Computed values

2H-SiC in P63mc was studied in GW (G0W0@PBE), where its theoretical E_g equals 3.13 eV. In the lab, it shows a band gap of 3.3 eV (2H).

Within PBE0, ordered Si0.5Sn0.5 in #187 (-2.4% biaxial strain in the (0001) plane, other dimensions held) is found to have a theoretical E_g of 1.33 eV.

Within r2SCAN+D3(BJ), rock-salt SrSe in Fm-3m is found to have a theoretical E_g of 2.62 eV. In the lab, it shows an optical gap of 3.73 eV (NaCl type, 300 K, absorption edge).

Within GW (G0W0@PBE), KNa2CuO2 in #107 (at 12 GPa) is found to have a theoretical E_g of 3.69 eV.

BaMg2Sb2 in P-3m1 was studied in DFT (LDA), where its theoretical E_g equals 0.75 eV.

InP was studied in GW (G0W0@PBE), where its theoretical E_g equals 1.10 eV. As measured, InP (F-43m) has a band gap of 1.3 eV (300 K).

Within DFT (PBEsol), PtGe in #186 is found to have a theoretical E_g of 0.00 eV. In the lab, PtGe (phase not stated) shows a band gap of 0 eV (a metal, no gap).

Within revPBE, rock-salt TaC in #225 is found to have a theoretical E_g of 0.00 eV.